## wz-CoO(0001) with 5.7 bridging OH nm⁻², as a model of the native oxide on cobalt, reaction O-[C6H11]* + MoCl5 → O-MoCl4* + [C6H11]Cl* at a full inhibitor layer of 3-hexyne (bound by hexyne + H* → C6H11*; 2.8 per nm²), less one molecule per cell,, 1.40 nm² supercell
rev-vdW-DF2//r²SCAN+rVV10 results
remark: not checked against measurements; an unconfirmed saddle; its electronic state is in doubt; this method nearly closes the oxide's gap
transition-state energy (relative to the separated reactants): -0.29 eV
activation barrier (from the adsorbed state): 2.23 eV

## W(110) (clean surface), reaction [C8H20NSi]* + Hf(NMe2)4 → NMe2* + [C8H20NSi]Hf(NMe2)3* (Hf(NMe2)4 = tetrakis(dimethylamido)hafnium) at a full inhibitor layer of (tert-butyl)(dimethylamino)dimethylsilane (bound by SiMe2(tBu)(NMe2) → SiC8H20N* + ½ H2; 2.0 per nm²), 1.48 nm² supercell
rev-vdW-DF2//r²SCAN+rVV10 results
remark: not checked against measurements; from a constrained structure, not a true saddle
transition-state energy (relative to the separated reactants): 3.62 eV
activation barrier (from the adsorbed state): 4.25 eV

## Si(100)-(2×1), with one NH2 and one H on each dimer, and every NH2 on the same side of the row, reaction Si-H* + MoOCl4 → Si-Cl* + MoHOCl3, 1.18 nm² cell
r²SCAN+rVV10 results
remark: this method missed its lab check on barriers
transition-state energy (relative to the separated reactants): -0.56 eV

## amorphous HfO2 with 6.7 OH per nm², reaction O-[C3H9Si]* + InCp → O-In* + [C3H9Si]C5H5 (InCp = (cyclopentadienyl)indium) at a full inhibitor layer of (dimethylamino)trimethylsilane (bound by SiMe3(NMe2) + H* → SiC3H9* + C2H7N; 2.5 per nm²), less one molecule per cell,, 1.19 nm² cell
optB88-vdW//r²SCAN+rVV10 results
remark: not checked against measurements; one patch of a glass that a learned potential made
transition-state energy (relative to the separated reactants): 1.77 eV
activation barrier (from the adsorbed state): 2.63 eV
reaction energy (from the separated reactants to the adsorbed products): 0.75 eV
reaction energy (from the separated reactants to the separated products): 1.45 eV

## Pt(111) (clean surface), reaction Ru(tmm)(CO)3 → C7H5O3Ru* + H* (by C-H scission; Ru(tmm)(CO)3 = tricarbonyl(trimethylenemethane)ruthenium) at a full inhibitor layer of 3-hexyne (bound by hexyne → C6H9* + ½ H2; 3.0 per nm²), less one molecule per cell,, 1.67 nm² supercell
optB88-vdW//r²SCAN+rVV10 results
remark: not checked against measurements
transition-state energy (relative to the separated reactants): 0.37 eV
activation barrier (from the adsorbed state): 0.52 eV
shift of the transition-state energy by the inhibitor (inhibited less uninhibited surface, each at its best site): 2.58 eV
reaction energy (from the separated reactants to the adsorbed products): 0.09 eV

## amorphous SiO2 with 4.1 OH per 100 Å² of surface, reaction O-H* + Mo(MeCp)(CO)2(NO) → O-Mo(CO)2(NO)* + MeCpH (Mo(MeCp)(CO)2(NO) = dicarbonyl(methylcyclopentadienyl)(nitrosyl)molybdenum) at a full inhibitor layer of acetic acid (bound by AcOH + OH* → C2H3O2* + H2O; 3.4 per nm²), 1.45 nm² supercell
rev-vdW-DF2//r²SCAN+rVV10 results
remark: not checked against measurements; one patch of a glass that a learned potential made; the slab has a lower form
transition-state energy (relative to the separated reactants): 1.92 eV
activation barrier (from the adsorbed state): 2.55 eV
shift of the transition-state energy by the inhibitor (inhibited less uninhibited surface, each at its best site): 1.14 eV
reaction energy (from the separated reactants to the adsorbed products): 0.48 eV

## Ru(0001) (clean surface), reaction AlH3(NMe3) → AlH2(NMe3)* + H* (AlH3(NMe3) = trihydrido(trimethylamine)aluminium) at a full inhibitor layer of butanethiol (bound by BuSH → C4H9S* + ½ H2; 5.7 per nm²), less one molecule per cell,, 1.57 nm² supercell
r²SCAN+rVV10 results
remark: not checked against measurements; from a constrained structure, not a true saddle; other bonds change too; the top may be a constrained point on the way into the layer
transition-state energy (relative to the separated reactants): 0.02 eV
shift of the transition-state energy by the inhibitor (inhibited less uninhibited surface, each at its best site): 4.60 eV

## TiN(111) surface with 1 ML of NH at the lattice positions of the next N layer, reaction N-H* + MoOCl4 → N-MoCl4(OH)*, 0.93 nm² supercell
r²SCAN+rVV10 results
remark: this method missed its lab check on barriers
transition-state energy (relative to the separated reactants): -1.59 eV